compound & symmetry & case & method & remark & result \\
\hline
amorphous Al₂O₃ with 7.2 OH/nm² & - & reaction O-[C3H9Si]* + Mo(NMe2)4 → O-Mo(NMe2)3* + [C3H9Si]NMe2 (Mo(NMe2)4 = tetrakis(dimethylamido)molybdenum) at a full inhibitor layer of (dimethylamino)trimethylsilane (bound by SiMe3(NMe2) + H* → SiC3H9* + C2H7N; 2.7 per nm²), less one molecule per cell,, slab cell with a surface area of 1.11 nm² & optB88-vdW//r2SCAN+rVV10 & not checked against measurements; one patch of a glass that a learned potential made; the separated products may be too high; the slab has a lower form & reaction energy (from the separated reactants to the separated products) 0.08 eV \\
single interstitial La atom in a-SiOCN:H with 11% H & - & lowest-energy site per supercell, averaged over supercells & DD-PBE0 on r2SCAN geometries & not checked against measurements; the glass is a bond-switching model; charge or spin leaves the guest in some cells & transition level above valence band (+1/0) 4.89 eV \\
clean (111) facet of Cu & - & full inhibitor layer of 1-hexyne (bound by BuCCH → C6H9* + ½ H2), 1.48 nm² periodic slab, molecular surface concentration 6.1 nm⁻² & optB88-vdW//r2SCAN+rVV10 & r2SCAN+rVV10 missed its lab check on layers' densities and losses & mean reaction energy per molecule -1.02 eV; reaction energy of putting back the most weakly held molecule -1.54 eV \\
(101) surface of α-cristobalite SiO₂ with a single-silanol density of 4.9 nm⁻² & - & N atom (in C4H12N2Si; bonded to 2 C and Si; N-C 1.45 Å, N-Si 1.69 Å) of the adsorbed product of the step O-SiH(NMe2)2* + H → O-SiH(NMe2)(NMeCH2)* + H2 (earlier: SiH(NMe2)3 binds at O-H and loses NMe2 as HNMe2), coverage = 0.61/nm2 & r2SCAN ΔSCF on r2SCAN+rVV10 geometries & not checked against measurements; the product may have lower forms & core-level N 1s binding-energy shift (relative to N bonded to 2 C and Si in gaseous SiH(NMe2)3) 0.37 eV; initial-state part of the N 1s shift (relative to N bonded to 2 C and Si in gaseous SiH(NMe2)3) 0.92 eV; final-state (screening) part of the N 1s shift (relative to N bonded to 2 C and Si in gaseous SiH(NMe2)3) -0.55 eV \\
one Cr atom on free-standing graphene with a single C vacancy under 4% biaxial tensile strain & - & - & r2SCAN+rVV10 & this method missed its lab check & binding energy (at its deepest site, against the free atom, positive if bound) 6.81 eV; energy relative to the free atom (at the transition state for passing through) -5.07 eV; energy relative to bulk Cr (at its deepest site) -3.06 eV; energy relative to bulk Cr (at the transition state for passing through) -1.33 eV; energy relative to an adatom on the pristine sheet (at its deepest site) -6.21 eV; energy relative to an adatom on the pristine sheet (at the transition state for passing through) -4.47 eV \\
monoclinic HfO2 & P21/c & B on Hf's site, charge +1, spin 1, about C1 symmetry, nucleus: Hf with 7 O at 2.03 to 2.25 Å, 6.3 Å from the atom with the most spin & r2SCAN on HSE06 geometries & a lower, rearranged state exists & net spin on the atom (in its Voronoi cell) 0.008 electrons \\
O-site Cl dopant in amorphous InGaZnO (In/Ga/Zn = 3/2/1) & - & at an O site with original Ga–O bonds of 1.88 and 1.89 Å and In–O bonds of 2.25 and 2.29 Å, EF at the CBM, referenced to ½Cl₂ and ½O₂ & r²SCAN & a learned potential made the glass; not checked against measurements; one site in one model & formation energy (charge +1) 2.62 eV; formation energy (charge -1) 3.44 eV \\
gas-phase abstraction Ru(cymene)(tmm) + H → Ru(cyclo[C(C(CH3)2)CHCHC(CH3)CHCH])(tmm) + H2 & - & cymene: p-cymene, tmm: trimethylenemethane & PW6B95-D3(BJ)//ωB97X-D3(BJ) & the same calculation in ωB97M-V missed its lab check on activation energies & activation enthalpy at 298 K (from separated reactants, doublet path) 5.3 kJ/mol \\
clean (110) facet of Mo & - & reaction MoO2Cl2 → MoO2Cl2* (between the inhibitors) at a full inhibitor layer of butylamine (bound by BuNH2 → C4H10N* + ½ H2; 5.9 per nm²), in-plane cell area 1.54 nm², pressure of the gas 10 Pa & transition-state theory on r2SCAN+rVV10 & not checked against measurements; from a constrained structure, not a true saddle; the adsorbed precursor is ionized, so this holds only at about one per cell; the inhibitors move aside, over an unknown barrier; the top may be a constrained point on the way into the layer; with estimated vibrations & log10 of the prefactor of the reaction from the adsorbed state in s⁻¹ (400 °C) 12.2; log10 of the rate constant of the reaction from the adsorbed state in s⁻¹ (400 °C) -3.0 \\
a-InGaZnO₄ & - & 13 O atoms (those within 4 Å of the defect) at an O vacancy holding one H (charge -1; as H on metal; the missing O was bonded to 3 In and 1 Ga; nearest metals Ga at 2.0 Å, Ga at 2.2 Å, In at 2.3 Å, In at 2.3 Å and In at 2.9 Å) & r²SCAN & not checked against measurements; a learned potential made the glass; metals trap two of the electrons, and in HSE06 such forms are almost never as stable as charge +1; includes a lasting rearrangement of the glass; without the cell's charged background, about 0.2 eV higher per unit of positive charge & mean initial-state O 1s binding-energy shift (relative to the same atoms without the defect) -0.05 eV \\
the reaction Ru(EtCp)(dmpd)(g) + 2 CH3OH(g) → Ru(s) + 7 C2H4(g) + 2 CO(g) & - & dmpd: 2,4-dimethylpentadienyl & optB88-vdW//rev-vdW-DF2 & this method missed its lab check, putting depositions too far uphill & electronic reaction energy 5.08 eV; reaction free energy with each gas at 1 bar (200 °C) -0.24 eV; reaction free energy with each gas at 1 bar (300 °C) -1.22 eV; reaction free energy with each gas at 1 bar (400 °C) -2.19 eV \\
gas-phase dissociative electron attachment e⁻ + ZnH(OiPr) → ZnH⁻ + OiPr & - & - & r2SCAN-D4//ωB97X-D3(BJ) & not checked against measurements & thermochemical threshold energy at 0 K 2.88 eV \\
amorphous indium zinc oxide with an atomic In:Zn ratio of 2:1 & - & In atom (with a share of the trapped electrons; neighbours O at 2.03, 2.18, 2.18 and 2.39 Å; nearest metal In at 2.83 Å; 1.65 Å from the defect) at an O vacancy (charge 0; the missing O was bonded to 3 In; nearest metals In at 1.6 Å, In at 2.0 Å, In at 2.3 Å, In at 3.6 Å and In at 3.6 Å) & r²SCAN & such values missed their lab check, which had only other elements; a learned potential made the glass; it may ionize in a larger cell & quadrupole coupling C_Q of ¹¹⁵In -242 MHz; field-gradient asymmetry η 0.46 \\
the reaction CH3CH2C* → CH3CHC* + H* on Al/Sc-terminated Al3Sc(111) & - & - & r2SCAN+rVV10//rev-vdW-DF2 & the same calculation in rev-vdW-DF2 missed its lab check & activation barrier from the adsorbed reactant 0.50 eV \\
substitutional N on the O site in amorphous In-Ga-O (In:Ga = 1:1) & - & O site originally coordinated by three Ga atoms at 1.85, 1.88 and 2.04 Å & HSE06 & a learned potential made the glass; not checked against measurements, and a related check on crystals missed; the RPA puts such levels lower in energy; one site in one model & transition level below conduction band (+1/-1) 0.45 eV \\
complex of AlH(C₂H₅)₂ with BH₂CH₂CH₃ formed when Al(C₂H₅)₃ and BH₃ exchange ligands in the gas phase & - & singlet state & PW6B95-D3(BJ)//ωB97X-D3(BJ) & not checked against measurements & enthalpy at 298 K relative to the separated reactants -176.5 kJ/mol \\
wz-GaN with a cation-site Gd concentration of 33.3% & - & (0001) film, +2% epitaxial strain, one Ga₃₂Gd₁₆N₄₈ SQS supercell & r²SCAN & the same calculation in HSE06 missed its lab check; 4f levels left out & calculated band gap (counting any defect levels) 1.98 eV \\
MoO₂Cl₂ on NH₂/H-terminated Si(100)-(2×1), one of each per dimer, with the NH₂ groups all on one side of the dimer row & - & molecular adsorbate, areal density 0.85 nm⁻² & ωB97M-V//r2SCAN+rVV10 & not checked against measurements; at best metastable, as a reacted form is lower in r2SCAN+rVV10 & adsorption energy (negative if bound) -1.29 eV \\
ion-pair process e⁻ + W(CO)₂(NO) → [W(CO)(NO)]⁻ + [CO]⁺ + e⁻ (gas phase) & - & - & r2SCAN-D4//ωB97X-D3(BJ) & not checked against measurements & thermochemical threshold energy at 0 K 14.36 eV \\
4H-SiC (P63mc) with As on 2.08% of the C sites (1.0×10²¹ cm⁻³) & - & periodic array of neutral dopants, site beside 4 Si (hexagonal), at the undoped r2SCAN lattice, site symmetry 3m, no spin-orbit coupling & TASK on r2SCAN geometries & not checked against measurements; another form is close in energy, and other methods may prefer it; the Fermi level is uncertain & Fermi level above the conduction band edge 0.353 eV \\
product complex of the gas-phase silylation Rh(C2H4)2(acac) + Si2H6 → Rh(C2H4)2(SiH3) + SiH3OC(CH3)(CHC(CH3)(O)) & - & singlet; acac: acetylacetonate & ωB97X-D3(BJ) & - & Rh-H Mayer bond order (longer additional bond between the two reactants) 0.32; total Hirshfeld charge on the first reactant's atoms 0.17 e \\
gaseous Ti(OOH)Br3 & - & - & ωB97X-D3(BJ) & - & dipole moment 2.32 D \\
AlMe2Cl adsorbed on hydroxylated monoclinic ZrO2(-111), with 2.3 terminal OH, 2.3 bridging OH and 2.3 H2O per nm² & - & molecular adsorbate, areal density 0.75 nm⁻² & ωB97M-V//r2SCAN+rVV10 & not checked against measurements; counts from the monomer, though the vapour can be largely dimers; a bond of the surface opens & adsorption energy (negative if bound) -2.29 eV \\
gas-phase dissociative electron attachment e⁻ + GeH3Ph → GeH2Ph⁻ + H & - & - & PBE0-D3(BJ)//ωB97X-D3(BJ) & not checked against measurements & thermochemical threshold energy at 0 K 1.70 eV \\